First-principles data

DFT (r2SCAN) gives orthorhombic Ag3CuAl8 [C222] (+1.6% isotropic strain within the (001) plane) a maximum distance from Ag to its first-shell neighbors of 2.817 angstrom and a (001) out-of-plane strain of -1.666 %.